DFT results

crystal  system  theory  q_Bader of the reacting In atom at the TS [e]  q_Bader of the reacting C atom at the TS [e]
otherwise clean InSb(110)  reaction H2(g) + CH3* → H* + CH4(g) (exchange with a surface group; the molecule's H atom bonds to the surface group's C atom, and the rest of the molecule stays on the surface) at a surface In atom, a neighbouring Sb bears H, 1.80 nm² cell  r2SCAN+rVV10  0.70  -0.39